rev-vdW-DF2//r2SCAN+rVV10 run on fluorinated (-111)-oriented slab of monoclinic HfO2 with 18.3 × 10¹⁴ fluorine atoms per cm², reaction Hf* + 4 F* + HI(g) → Hf vacancy + HfF3I(g) + HF(g) at a top Hf atom (originally bonded to already come out onto the surface, 6.3 Å from its site, and has 6 F), surface: rebuilt, cell area: 1.31 nm² (remark: r2SCAN+rVV10 missed its lab check on which materials etch; the surface has many rebuilt forms, and lower ones may exist; the surface is metastable, as it has a lower form) finished: ΔE_rxn per atom removed (overall reaction) = 2.61 eV
HSE06-D3(BJ)//r2SCAN+rVV10 run on α-AlF3(01-12) with one extra AlF3 formula unit, reaction Al* + 3 F* + 2 HCl(g) → AlFCl2(g) + 2 HF(g) at the added Al atom (originally bonded to 5 F), 1.92 nm^2 surface supercell (remark: r2SCAN+rVV10 missed its lab check on which materials etch) finished: ΔE_rxn per atom removed (overall reaction) = 3.50 eV
ωB97M-V//r2SCAN+rVV10 run on MgCl2(s) [R-3m], etch reaction MgCl2(s) + HNMe2(g) → MgCl(NMe2)(g) + HCl(g) (remark: only r2SCAN+rVV10 has a lab check's verdict) finished: ΔE_rxn per atom removed (overall reaction) = 4.32 eV
rev-vdW-DF2//r2SCAN+rVV10 run on adatom on Co(0001), reaction Co* + 2 HCl(g) + 2 NH3(g) → CoCl2(NH3)2(g) + H2(g) at the added Co atom (originally bonded to 3 Co), 1.31 nm^2 surface supercell (remark: not checked against measurements; another spin state is close in energy) finished: ΔE_rxn per atom removed (overall reaction) = -1.62 eV